Sr4LaBiTe4 (strontium lanthanum bismuth telluride) (space group No. 87) by DFT-HSE06 → calculated smallest direct gap 1.31 eV, calculated fundamental gap including spin–orbit effects 0.83 eV